Calculations on ZrNaCsF6 in F-43m with DD-r2SCANH with spin-orbit coupling yield an excess of the least direct gap over the band gap by DD-r2SCANH of 0.00 eV. Calculations on AcAu2In in Fm-3m with r2SCAN yield a share of sunlight that a flat surface absorbs of 29 %, a plasmonic quality −ε1/ε2 at 633 nm of 1.32, a reflectance at 633 nm of 73 % and a transmittance of daylight through a film 10 nm thick of 47 %.